Q: What does MS2 give for RbAgS (space group P-6m2, #187)?
A: The orientationally averaged effective hole mass (harmonic average) is 0.387 m_0.

Task: estimate the hybrid DFT (HSE06) result for TaAgZn2 (space group P4mm, #99).
Answer: lowest Γ-point phonon frequency excluding acoustic modes (imaginary reported as negative) 94.15 cm^-1

Task: estimate the AM05 result for tantalum(V) oxide (space group Pmmn, #59) (biaxial ε∥ = -3%, (001) plane).
Answer: calculated electronic band gap 2.82 eV
In experiments on unstrained Ta2O5 (phase not stated), the band gap is 4.1 eV (approximate value).

Q: What does WC give for Ba2InO3F (space group P4/nmm, #129) (biaxial ε∥ = -1%, (001) plane)?
A: The calculated lowest direct bandgap is 2.854 eV.

Q: What does vdW-DF-C09 give for Sc3Pt2Zn (space group P4/mmm, #123)?
A: The ΔEf is -1.03 eV per atom.

Q: What does PET-OMat-S (machine-learned potential) give for ordered Sr0.5Ca0.5SnTe1.5S0.5 (space group Pm, #6)?
A: The average volume per atom is 33.3 A^3/atom.

Task: estimate the r2SCAN+D3(BJ) result for VMoSSe3 (space group P3m1, #156) (same cell size and shape as NbMoSSe3).
Answer: net spin moment 0.17 Bohr magnetons per atom

Task: estimate the DFT (r2SCAN) result for Y4AgCd (space group P4/mmm, #123) (same cell size and shape as Y4AgIn).
Answer: average DOS within approximately ±0.2 eV of the Fermi level 1.524 states/eV per atom, direction-averaged ωp 3.034 eV, ħω_p,ab 3.388 eV, Drude ħω_p (c-axis component) 2.158 eV, ⟨ρλ⟩ (orientational average) 15.18 10⁻¹⁶ Ω m² and product of resistivity and electron mean free path in the ab plane 12.23 10⁻¹⁶ Ω m²

Q: What does DFT-PBEsol give for MgZn4Se5 (space group I-4)?
A: The average volume per atom is 23.1 A^3/atom.

Task: estimate the DFT-PBEsol result for TiSi2C3 (space group P3m1, #156) (remark: doubtful).
Answer: static dielectric constant ε0 17.9

Task: estimate the DFT-PBEsol result for Sr2CaPbTe4 (space group P2/m, #10) (ε_[001] = +0.5%, uniaxial).
Answer: static dielectric constant ε0 17.1

Q: What does hybrid DFT (HSE06) give for Mg3Cd5C4 (space group P-43m) (remark: doubtful: the cell and its end members may not have kept one structure)?
A: The Mg2C–Cd2C mixing energy (Fm-3m endmembers as reference) is -20.10 meV per atom.